Simulation summary

Crystal & Space group & Method & Surface energy [J/m²] \\
\hline
In$_4$Pt$_9$Sc (0001) surface & No. 194 & r2SCAN meta-GGA & 1.28 \\